DFT results

* CpH adsorbed on Ru(0001), with a full layer of H in fcc hollows, adsorbed without dissociation, 0.99/nm²: r2SCAN+rVV10 Q_Bader(adsorbate), net 0.06 e, change in surface work function due to the adsorbate -0.37 eV
* pristine tungsten (110) substrate, In atom (in CH3In; bonded to C, and to 4 W of the surface) of reacted InMe3 (split into CH3In (on W) and 2 × CH3 (on W)), adsorption density 0.88 nm⁻²: r2SCAN+rVV10 (remark: other products may be lower) bonded In–C distance 2.15 Å, minimum In–W bond distance to the substrate 2.79 Å, longest adsorbate–surface In–W bond 3.18 Å, z coordinate relative to the highest non-hydrogen atom of the slab without adsorbate 2.3 Å
* a-SiO2 with a surface OH coverage of 4.1 per nm², reaction MoOF4 → MoOF3* + F* at a full inhibitor layer of acetic acid (bound by AcOH + OH* → C2H3O2* + H2O; 3.4 per nm²), supercell area 1.45 nm², p_gas = 10 Pa: transition-state theory on r2SCAN+rVV10 (remark: not checked against measurements; one patch of a glass that a learned potential made; the slab has a lower form; with estimated vibrations) log10 A (s⁻¹), reaction from the adsorbed state, 400 °C 13.2, lg(k/s⁻¹) for the reaction starting from the adsorbed state, 400 °C 0.9
* isolated neutral Ni–Sr diatomic system, most stable electronic state found within the spin-unrestricted approach: scalar-relativistic r2SCAN net number of unpaired electrons at 0.25 Å 0.00, net number of unpaired electrons at 0.3 Å 2, net number of unpaired electrons at 0.35 Å 2, net number of unpaired electrons at 0.4 Å 2, net number of unpaired electrons at 0.45 Å 2, net number of unpaired electrons at 0.5 Å 2
* unsupported (101) nanosheet comprising 8 cationic layers of orthorhombic Pca21-Hf0.5Zr0.5O2, polar axis c, Hf and Zr in alternate planes, with 1 × (O²⁻ added on the positive face and O²⁻ taken off on the negative face) per 37 Å² cell: HSE06 on r2SCAN+rVV10 geometries (remark: not checked against measurements; it may have no barrier to the lower form; only metastable; the k-mesh can miss a band edge) electron affinity from the bulk CBM at the positive polar surface 2.67 eV, χ (bulk CBM, P⁻ surface) 0.01 eV
* attack of water that breaks the Ge–Ge bond of the SiGe cluster model GeH(SiH3)2-GeH3 in the aqueous phase, direct pathway with no adduct intermediate, in pure water, 3 extra water molecules treated explicitly: PBE0-D3(BJ)/SMD//B3LYP-D4 (remark: this method missed its lab check; the change with temperature is unreliable; ωB97M-V's barriers for Ge and SiGe are far above those from measured etch rates) log10 of the Eyring rate constant per bond (s⁻¹) in pure water at 80 °C -15.7, log10 of the Eyring rate constant per bond (s⁻¹) in pure water at 160 °C -11.8
* dissociative electron ionisation of an isolated C2F5Br molecule giving neutral CF2BrCF2, F⁺ and 2 outgoing electrons, parent molecule: bromopentafluoroethane: B2GP-PLYP-D3(BJ)//ωB97X-D3(BJ) (remark: this method's mean absolute error is over its lab check's limit) thermochemical reaction threshold ΔE(0 K) 22.52 eV
* pristine (0001) facet of Co, ordered monolayer of the alcohol C8H18O (R-OH → RO* + ½ H2, R = octyl), 3.81 molecules/nm², 1 per cell: r2SCAN+rVV10 on rev-vdW-DF2 geometries (remark: this kind of calculation missed its lab check; such changes were mostly too negative) work function change upon coating -1.86 eV